Simulation summary

## ScRuAs [Ima2]
r²SCAN results
states at the Fermi level: 0.34 per eV per atom

## SmCoSb2 [P4/nmm]
r²SCAN results
states at the Fermi level: 0.39 per eV per atom

## AgPt2S4 [Fd-3m]
r²SCAN results
states at the Fermi level: 0.63 per eV per atom

## Y2MgSe3 [I4/mmm]
r²SCAN results
states at the Fermi level: 0.28 per eV per atom

## Sr₂Cu₃AuAs₄ [P4̄m2]
r²SCAN results
states at the Fermi level: 0.37 per eV per atom

## CaAg₄As₂ [R3̄m]
r²SCAN results
states at the Fermi level: 0.090 per eV per atom

## Sr₈P₂N₃ [C2/m]
r2SCAN+rVV10 results
states at the Fermi level: 0.10 per eV per atom

## VTe₂ [C2/m]
r2SCAN+rVV10 results
states at the Fermi level: 0.47 per eV per atom

## BaLa2Si6 [P6/mmm]
r²SCAN results
states at the Fermi level: 0.58 per eV per atom

## AgIn₄SbSe₈ [R3m]
r2SCAN+rVV10 results
states at the Fermi level: 0.081 per eV per atom

## Zr2CoBi [P21/m]
r²SCAN results
states at the Fermi level: 0.56 per eV per atom

## KBaCrS₄ [P2₁/m]
r2SCAN+rVV10 results
states at the Fermi level: 0.36 per eV per atom

## MnNi₂Pt₆ [C2/m]
r²SCAN results
states at the Fermi level: 0.66 per eV per atom

## La2CeCuS5 [Cmc21]
r²SCAN results
states at the Fermi level: 0.30 per eV per atom

## Y₅Si₂Sb [I4/mcm]
r²SCAN results
states at the Fermi level: 0.71 per eV per atom

## La2MgSn [P4/mmm]
r²SCAN results
states at the Fermi level: 0.64 per eV per atom

## CaYIrAg [P4mm]
r²SCAN results
states at the Fermi level: 0.55 per eV per atom

## TiMnPtGa [F4̄3m]
r²SCAN results
states at the Fermi level: 0.69 per eV per atom

## La₂AuIn₈ [P4/mmm]
r²SCAN results
states at the Fermi level: 0.43 per eV per atom

## Pd₆Al₂P [P6̄2m]
r²SCAN results
states at the Fermi level: 0.32 per eV per atom

## NbPdPtAl [P4mm]
r²SCAN results
states at the Fermi level: 0.56 per eV per atom

## Ca₂PdCu₄As₃ [P4̄m2]
r²SCAN results
states at the Fermi level: 0.23 per eV per atom

## Sc₄Ir₅Zn [P4/mmm]
r²SCAN results
states at the Fermi level: 0.22 per eV per atom

## Mg₄BiSbN [Cmcm]
r²SCAN results
states at the Fermi level: 0.39 per eV per atom

## CoRh₉Pt₂ [P4/mmm]
r²SCAN results
states at the Fermi level: 1.19 per eV per atom

## SrAuAl2 [Cmcm]
r²SCAN results
states at the Fermi level: 0.36 per eV per atom

## MgHf4Co5 [P4/mmm]
r²SCAN results
states at the Fermi level: 0.30 per eV per atom

## La₂Zn₃In₃ [Pmmm]
r²SCAN results
states at the Fermi level: 0.51 per eV per atom

## LaMgCo [Cmcm]
r²SCAN results
states at the Fermi level: 0.43 per eV per atom

## SrRhGa₄ [Pmma]
r²SCAN results
states at the Fermi level: 0.26 per eV per atom

## CaBi2 [Cmcm]
r2SCAN+rVV10 results
states at the Fermi level: 0.29 per eV per atom

## Zr5Ru [C2/m]
r²SCAN results
states at the Fermi level: 1.16 per eV per atom